DFT results

| crystal | space group | case | method | surface energy per unit area [J m-2] |
|---|---|---|---|---|
| AuPrSb2 | P4/nmm | (001) surface, a half-occupied layer of Sb termination above Pr | r²SCAN+rVV10 | 0.97 |